Task: estimate the r2SCAN+U result for MnMoO3(SeO3)·H2O (P-1).
Answer: energy above hull (E_hull) 0.0 meV/atom and D_calc 4.00 g/cm^3